First-principles data

Crystal & Case & Theory & Remark & Thermochemical threshold at 0 K [eV] \\
\hline
electron-induced cleavage of a free SnF2(NH2) molecule into neutral SnF2, the NH2⁺ fragment ion and 2 outgoing electrons & - & B2GP-PLYP-D3(BJ)//ωB97X-D3(BJ) & not checked against measurements & 12.05 \\
gas-phase dissociative ionization e⁻ + InF3(NCMe) → InF3⁺ + MeCN + 2 e⁻ & NCMe: acetonitrile & r2SCAN-D4//ωB97X-D3(BJ) & not checked against measurements & 13.70 \\
gas-phase DEA reaction SbFBr + e⁻ → SbBr + F⁻ & - & PBE0-D3(BJ)//ωB97X-D3(BJ) & not checked against measurements & 0.99 \\
GaF + Br⁺ + 2e⁻ channel in the electron ionization of gas-phase GaFBr & - & r2SCAN-D4//ωB97X-D3(BJ) & not checked against measurements & 13.40 \\
gas-phase ion-pair formation e⁻ + HfCp(OH)2 → HfCp(OH)⁺ + OH⁻ + e⁻ & - & B2GP-PLYP-D3(BJ)//ωB97X-D3(BJ) & not checked against measurements & 9.84 \\
the gas-phase dissociative electron attachment e⁻ + BH2(NEtMe) → BH2⁻ + NEtMe & - & PBE0-D3(BJ)//ωB97X-D3(BJ) & not checked against measurements; a ground state's spin is unsure & 5.07 \\
gas-phase dissociative ionization e⁻ + Si(OMe)3(OEt) → Si(OMe)2(OEt)⁺ + OCH3 + 2 e⁻ & - & r2SCAN-D4//ωB97X-D3(BJ) & not checked against measurements & 11.07 \\
gas-phase ion-pair formation e⁻ + n-C3F7OCF=CF2 → n-C3F7⁺ + CF2CFO⁻ + e⁻ & parent molecule: perfluoro(propyl vinyl ether) & PBE0-D3(BJ)//ωB97X-D3(BJ) & not checked against measurements & 9.18 \\
gas-phase dissociative ionization e⁻ + MgH(NMe2) → Mg(NMe2)⁺ + H + 2 e⁻ & - & r2SCAN-D4//ωB97X-D3(BJ) & not checked against measurements; a ground state's spin is unsure & 9.54 \\
the gas-phase dissociative electron attachment e⁻ + IrCl3 → IrCl2 + Cl⁻ & - & r2SCAN-D4//ωB97X-D3(BJ) & not checked against measurements & -0.84 \\
gas-phase ion-pair formation e⁻ + GaHMe2 → GaMe2⁺ + H⁻ + e⁻ & - & r2SCAN-D4//ωB97X-D3(BJ) & not checked against measurements & 8.64 \\
the gas-phase dissociative electron attachment e⁻ + TiCl3(NEt2) → TiCl2(NEt2)⁻ + Cl & - & ωB97M-V//ωB97X-D3(BJ) & not checked against measurements & 2.64 \\